First-principles data

TeOF2 [P21] by r²SCAN → calculated change in band gap per unit volumetric strain 1.30 eV, calculated aV (lowest direct gap) 1.30 eV